compound & system & theory & remark & ¹¹⁵In nuclear quadrupole coupling constant (C_Q) [MHz] \\
\hline
amorphous InGaZnO4 of low density (5.53 g/cm³) & In atom (bonded to 5 O at 2.04 to 2.19 Å), defect-free, quenched sample 5 & LAK on r²SCAN geometries & such values missed their lab check, which had only other elements; a learned potential made the glass & 179 \\